At the optPBE-vdW level, GaAl2Bi3 (space group #156) shows a VRH shear modulus G of 20.44 GPa, an E_VRH of 51.73 GPa, an elastic tensor component C11 of 68.23 GPa, an elastic tensor component C12 of 25.62 GPa, an elastic tensor component C13 of 15.83 GPa and an elastic tensor component C33 of 79.44 GPa.